{"compound": "InAl4P4As", "space_group": "#160", "method": "HSE06", "theoretical energy band gap [eV]": 1.9}
{"compound": "Hg6S4SeTe", "space_group": "#156", "system": "-3% [11-20] uniaxial strain, lateral dimensions fixed", "method": "PBE0", "remark": "doubtful", "theoretical energy band gap [eV]": 0.8}
{"compound": "Y4IrNi3", "space_group": "#139", "method": "PBEsol", "theoretical energy band gap [eV]": 0.0}
{"compound": "SbAlP2", "space_group": "#115", "system": "at p = 2 GPa", "method": "LDA", "theoretical energy band gap [eV]": 0.0}
{"compound": "NaBaTiBiO6", "space_group": "F-43m", "system": "+0.5% biaxial strain in the (001) plane", "method": "GW (G₀W₀@PBE)", "theoretical energy band gap [eV]": 2.3}
{"compound": "CsInBiH", "space_group": "#156", "system": "(0001) biaxial strain, ε = -1%", "method": "sX-LDA", "remark": "doubtful", "theoretical energy band gap [eV]": 0.2}
{"compound": "Co2Ga3", "space_group": "#164", "system": "+2% [0001] uniaxial strain, lateral dimensions fixed", "method": "r2SCAN", "theoretical energy band gap [eV]": 0.0}
{"compound": "Al5As4Sb", "space_group": "I-4", "method": "LDA", "theoretical energy band gap [eV]": 1.3}